Calculated properties

* Al3Ga3NiCoPt2 (space group Pm): DFT-PBE average volume per atom 15.2 Å³ per atom
* (110)-oriented CoFe2Mn surface (space group P4mm), 7.9-Å-thick slab: DFT-r2SCAN (remark: doubtful) E_vac − EF 4.78 eV
* HgZnSTe (space group R3m), N substituting for S (next to 4 Hg), 1 in 8: DFT-PBE cell length a 4.216 Å, lattice parameter c 42.52 Å, mean dopant–neighbour distance over the 4 closest atoms 2.229 Å, volumetric strain based on volume per atom -3.302 %
* (11-20)-oriented Al2Ga2N3P surface (space group P3m1), 5.0-Å-thick slab: DFT (LDA) (remark: doubtful: it includes the strain energy of another functional's geometry) E_surf 1.36 J/m²
* Al2NiNb (space group I-4m2): DFT-PBEsol N(E) within ~0.2 eV of EF 0.854 states/eV per atom, mean magnitude of the group velocity on the Fermi surface 2.904 10⁵ m/s
* (001)-oriented FeLiO2 surface (space group I4_1/amd), 6.1-Å-thick slab: CHGNet 0.3.0 (machine-learned potential) E_surf 0.61 J/m²
* MgCd2S3 (space group Pmn21), (100) surface, 4.1 Å film: HSE06@PBE conduction band minimum below the vacuum level 3.42 eV
* rhombohedral Sb: DFT (LDA) N(E) within ~0.4 eV of EF 0.246 states/eV per atom
* (110)-oriented ZnHgCu2 surface (space group Pmmm), 4.3-Å-thick slab: PET-MAD-S 1.6 (machine-learned potential) E_surf 0.91 J/m²
* Al2SrSi2 (space group P-3m1), cadmium atom occupying an aluminum lattice site (Cd(Al)), 1 out of 12: DFT (LDA) N(E) within ~0.4 eV of EF 0.186 states/eV per atom
* NiCoSi4 (space group Imma), neutral cobalt antisite on the nickel site (Co(Ni)) (site 1 of 2), simulation box of 24 atoms: DFT-PBE mean outward NN displacement Δr around the defect -0.027 Å, maximum host-atom displacement 0.028 Å
* ZnMg2STe2 (space group P3m1), neutral oxygen interstitial (O(i)), supercell size: 24 atoms, reference: pure elements: DFT-PBEsol (remark: doubtful: it includes the strain energy of another functional's geometry) formation enthalpy -2.43 eV
* MoSeTe (space group P63mc), sheet, 4 layers: DFT (LDA) (remark: doubtful: the k-points may have missed a band edge, or a crossing of bands) conduction band minimum below the vacuum level 3.65 eV
* (10-10)-oriented Mo2AlKO8 surface (space group P-3m1), 4.9-Å-thick slab: DFT-PBEsol theoretical band gap 0.40 eV
* (010)-oriented Al6NbHf surface (space group C2/m), 9.7-Å-thick slab: DFT-PBE E_vac − EF 4.26 eV
* MnP-type WP (space group Pnma): PBE+rVV10L N(E) within ~0.2 eV of EF 0.415 states/eV per atom
* RuIr (space group P4/mmm), (110) surface, 5.7 Å film: DFT (LDA) E_vac − EF 5.48 eV
* (110)-oriented D03 W3Ta surface, 9.0-Å-thick slab: DFT-PBE (remark: doubtful: it includes the strain energy of another functional's geometry) E_surf 3.16 J/m²
* Ti2HfN3 (space group I4/mmm), niobium atom occupying a hafnium lattice site (Nb(Hf)), 1 out of 5: DFT-PBE N(E) within ~0.4 eV of EF 0.394 states/eV per atom
* Nb3CN2 (space group Amm2), neutral C vacancy, 30-atom cell: DFT-r2SCAN mean outward NN displacement Δr around the defect 0.037 Å, maximum host-atom displacement 0.040 Å
* (010)-oriented NbTiO4 surface (space group Pnc2), 9.3-Å-thick slab: DFT-PBE highest spin magnetic moment among all atomic sites 0.001 μB
* M'-type TaYO4, neutral oxygen interstitial (O(i)), supercell size: 24 atoms, reference: pure elements: DFT-PBE formation enthalpy 1.35 eV
* (111)-oriented vacancy-ordered double perovskite SnCs2Cl6 surface, 6.0-Å-thick slab: PET-OMat-S (machine-learned potential) E_surf 0.05 J/m²
* NaNO2 (space group Imm2), carbon atom occupying a nitrogen lattice site (C(N)), 1 out of 8: MACE-MPA-0 (machine-learned potential) substitutional energy -1.69 eV
* SnCdMgSiO6 (space group R3), antimony atom occupying a magnesium lattice site (Sb(Mg)), 1 out of 4: MACE-MPA-0 (machine-learned potential) substitutional energy 4.66 eV
* (010)-oriented AlGaIn2Sb4 surface (space group Cm), 4.5-Å-thick slab: r2SCAN+D3(BJ) valence band maximum below the vacuum level 5.10 eV
* (10-10)-oriented Ca2SrF6 surface (space group P-3m1), 10.2-Å-thick slab: DFT-r2SCAN theoretical lowest direct bandgap 6.635 eV
* MoW2 (space group P-3m1): DFT-PBEsol cell length a 4.451 Å, lattice parameter c 2.724 Å, theoretical density 16.47 g cm⁻³, mean nearest-neighbour distance 2.724 Å, smallest interatomic separation 2.724 Å
* (11-20)-oriented LaNaO2 surface (space group R-3m), 7.2-Å-thick slab: DFT (LDA) conduction band minimum below the vacuum level 1.51 eV
* CoFe2, (010) thin film, t_film ≈ 8 Å, surface ∥ parent {110}_cubic, outermost Fe → Ru: DFT-PBE E_vac − EF 4.93 eV
* NbC, (110) thin film, film thickness ~13 Å: DFT-PBEsol N(E) within ~0.2 eV of EF 0.444 states/eV per atom
* tetragonal rutile VO2, neutral vacancy on the oxygen sublattice (v(O)), supercell of 24 atoms, under vanadium-rich conditions: DFT-PBEsol formation enthalpy 0.21 eV